Computed values

zinc-blende Si0.5Ge0.5, N_Si, an ordered alloy, charge 0, spin 1/2, about Td symmetry, nucleus: Ge with 4 Si at 2.40 to 2.41 Å, 7.05 Å from the atom with the most spin, mean of 12 alike by DD-PBE0 on HSE06 geometries -> spin density integrated over the atom's Voronoi cell 0.002 electrons